Calculated properties

crystal & system & method & remark & result \\
\hline
β-ZrF4(100) with one added ZrF4 unit & reaction Zr* + 4 F* + 2 CO(g) → ZrF4(CO)2(g) at the added Zr atom (originally bonded to 6 F), 1.54 nm² cell & rev-vdW-DF2//r2SCAN+rVV10 & not checked against measurements & overall reaction energy per atom removed 0.86 eV \\
amorphous Ga-Zn oxide (Ga:Zn = 2:1) & Ga atom (bonded to 5 O at 1.83 to 2.13 Å), defect-free, quenched sample 7 & LAK on r2SCAN geometries & such values missed their lab check; a learned potential made the glass & quadrupole coupling C_Q of ⁷¹Ga 25.4 MHz \\
a-InGaZnO (In:Ga:Zn = 1:1:2) & Ga atom (neighbours O at 1.91, 1.92, 1.96 and 1.98 Å; H at 1.66 Å; nearest metal Zn at 2.84 Å; 1.66 Å from the defect) at interstitial H (charge -1; as H on metal; nearest metals Ga at 1.7 Å, Zn at 1.8 Å, Zn at 2.3 Å, Ga at 2.4 Å and Ga at 3.5 Å) & LAK on r2SCAN geometries & such values missed their lab check; a learned potential made the glass; usually not the lowest form at this charge & quadrupole coupling C_Q of ⁷¹Ga 18.6 MHz; field-gradient asymmetry η 0.35 \\
F⁻-induced Si–Ge bond scission in the SiGe model cluster Si(GeH$_3$)(OH)$_2$-GeH$_3$ in water & +1 explicit H2O, [etchant] = 1 M, associative route & PBE0-D3(BJ)/SMD//B3LYP-D4 & this method missed its lab check; with so few waters the separated reactants lie too high, so the etchant seems too reactive & Gibbs energy of the product complex relative to the separated reactants (25 °C) -79.9 kJ/mol \\